LaAu3 (Fm-3m)
functional: r2SCAN
ρ: 13.53 g/cm³
cohesion energy: 4.25 eV atom⁻¹
D(EF): 0.252 per eV per atom

monoclinic Na5AgGe2S7 (C2/c, no. 15)
functional: r2SCAN
ρ: 2.92 g/cm³
formation energy with respect to competing phases: -5 meV per atom
cohesion energy: 3.41 eV atom⁻¹
measured: Na5AgGe2S7 (monoclinic): density 2.912 g/cm³ (calculated from X-ray cell)

monoclinic K3AuCd2Sn2 (C2/m, no. 12)
functional: r2SCAN+rVV10
ρ: 5.00 g/cm³
cohesion energy: 2.30 eV atom⁻¹

ThRuBi (F-43m)
functional: PBEsol
ρ: 11.88 g/cm³
D(EF): 2.15 per eV per atom